DFT results

| Formula | Symmetry | Case | Theory | Electron affinity χ [eV] |
|---|---|---|---|---|
| Pb2SSe | R-3m | (11-20) surface, 8.5 Å film | DFT (PBE) | 3.45 |